{"compound": "potassium lithium zinc sulfide (K₂Li₂Zn₃S₅)", "space_group": "I4̄", "method": "DFT (r2SCAN)", "net spin moment [μB/atom]": 0.00}